Computed values

According to r2SCAN+rVV10, a F-43m CdS (110)/P-4m2 AlInP2 (112) [zincblende (110)] junction, lattice match 2 has a reversible work per unit area to separate the interface into two free surfaces of 1.62 J/m², a d_min across the interface of 2.30 Å and a potential step due to the interface dipole of 0.03 eV. According to r2SCAN+rVV10, Pt (111) on a TiO2-ended cubic perovskite-type BaTiO3 (001) substrate (remark: this method failed a lab check: a work of adhesion's change between two substrates) has a reversible work per unit area to separate the interface into two free surfaces of 1.36 J/m², a metal–substrate work of adhesion Wa (not exceeding 2σ_metal) of 1.36 J/m² and a wetting angle of 111 deg.